Calculated properties

- OH-terminated amorphous HfO2 (6.7 OH nm⁻²), reaction O-H* + Hf(OtBu)4 → O-Hf(OtBu)3* + tBuOH (Hf(OtBu)4 = tetrakis(tert-butoxo)hafnium) at a full inhibitor layer of bis(dimethylamino)dimethylsilane (bound by SiMe2(NMe2)2 + H* → SiC4H12N* + C2H7N; 1.7 per nm²), 1.19 nm² cell, gas at 10 Pa: transition-state theory on ωB97M-V//r²SCAN+rVV10 (remark: not checked against measurements; a higher saddle may lie on the way; a surface atom is drawn up, over an unknown barrier; an unconfirmed saddle; one patch of a glass that a learned potential made; with estimated vibrations) log10(k_−1/s⁻¹) for the reverse step at 250 °C 11.6, log10 of the fraction of impinging molecules that react at 250 °C -13.1
- β-Si3N4(0001) with 6.0 OH and 6.0 NH per nm², carrying the product of O-H* + Ru(EtCp)2 → O-Ru(EtCp)* + EtCpH, reaction Ru(EtCp)* + H2 → RuH(EtCp)* + H* (with that H on an atom that held the fragment), 1.50 nm² cell, gas at 10 Pa: transition-state theory on r²SCAN+rVV10 (remark: not checked against measurements; the slab has a lower form) log10(k_−1/s⁻¹) for the reverse step at 250 °C 8.7
- bare W(110), reaction Zr(NMe2)4 → C8H23N4Zr* + H* (by C-H scission; Zr(NMe2)4 = tetrakis(dimethylamido)zirconium) at a full inhibitor layer of bis(dimethylamino)dimethylsilane (bound by SiMe2(NMe2)2 → SiC4H12N* + C2H6N*; 1.3 per nm²), less one molecule per cell,, 1.48 nm² cell, gas at 10 Pa: transition-state theory on r²SCAN+rVV10 (remark: not checked against measurements; with estimated vibrations) log10(k_−1/s⁻¹) for the reverse step at 250 °C 1.6, log10 of the fraction of impinging molecules that react at 250 °C 0.0
- amorphous SiO2 with 4.1 OH per nm², reaction O-H* + Hf(OiPr)4 → O-Hf(OiPr)3* + iPrOH (Hf(OiPr)4 = tetraisopropoxohafnium) at a full inhibitor layer of bis(dimethylamino)dimethylsilane (bound by SiMe2(NMe2)2 + H* → SiC4H12N* + C2H7N; 2.1 per nm²), less one molecule per cell,, 1.45 nm² cell, gas at 10 Pa: transition-state theory on optB88-vdW//r²SCAN+rVV10 (remark: not checked against measurements; an unconfirmed saddle; one patch of a glass that a learned potential made; the reference layer relaxed to a lower form; the slab has a lower form; with estimated vibrations) log10(k_−1/s⁻¹) for the reverse step at 250 °C 6.0, log10 of the fraction of impinging molecules that react at 250 °C 0.0
- pristine TiN(100), reaction MoO2Cl2 → MoO2Cl* + Cl* at a full inhibitor layer of acetylacetone (enol) (bound by Hacac → C5H7O2* + ½ H2; 3.4 per nm²), less one molecule per cell,, 1.78 nm² cell, gas at 10 Pa: transition-state theory on rev-vdW-DF2//r²SCAN+rVV10 (remark: not checked against measurements; from a constrained structure, not a true saddle; its electronic state is in doubt; the rate leaves out the wait in a deeper state, so may be far too fast; the top may be a constrained point on the way into the layer; with estimated vibrations) log10(k_−1/s⁻¹) for the reverse step at 400 °C -3.2, log10 of the fraction of impinging molecules that react at 400 °C -1.1
- bare Ru(0001) slab, reaction RuO4 → RuO3* + O* at a full inhibitor layer of methanethiol (bound by MeSH → CH3S* + ½ H2; 6.3 per nm²), less one molecule per cell,, 1.57 nm² cell, gas at 10 Pa: transition-state theory on rev-vdW-DF2//r²SCAN+rVV10 (remark: not checked against measurements; from a constrained structure, not a true saddle; its electronic state is in doubt; the inhibitors move aside, over an unknown barrier; with estimated vibrations) log10(k_−1/s⁻¹) for the reverse step at 250 °C 2.7
- bare Cu(111) slab, reaction HfCp(NMe2)3 → C11H22HfN3* + H* (by C-H scission; HfCp(NMe2)3 = (cyclopentadienyl)tris(dimethylamido)hafnium) at a full inhibitor layer of 1,3-dimethylimidazol-2-ylidene (bound by IMe → C5H7N2* + ½ H2; 3.4 per nm²), less one molecule per cell,, 1.48 nm² cell, gas at 10 Pa: transition-state theory on r²SCAN+rVV10 (remark: not checked against measurements; a higher saddle may lie on the way; a product has no bond to the surface, and might desorb; an unconfirmed saddle; the inhibitors move aside, over an unknown barrier; with estimated vibrations) log10(k_−1/s⁻¹) for the reverse step at 250 °C 8.6
- bare Mo(110) slab, reaction InMe3 → InMe2* + Me* (InMe3 = trimethylindium) at a full inhibitor layer of butanethiol (bound by BuSH → C4H9S* + ½ H2; 5.9 per nm²), less one molecule per cell,, 1.54 nm² cell, gas at 10 Pa: transition-state theory on r²SCAN+rVV10 (remark: not checked against measurements; from a constrained structure, not a true saddle; other bonds change too; the inhibitors move aside, over an unknown barrier; the top may be a constrained point on the way into the layer; with estimated vibrations) log10(k_−1/s⁻¹) for the reverse step at 250 °C -3.5